DFT results

| Formula | Space group | Functional | First-neighbor distance r(Cu–In) [angstrom] | First-neighbor distance r(Mg–Cu) [angstrom] |
|---|---|---|---|---|
| orthorhombic MgCuIn | Pnma, No. 62 | r²SCAN | 2.61 | 2.66 |